With PBE+D4, we obtain for InGa2Al3P6 in Cm a heat of formation of -0.46 eV per atom.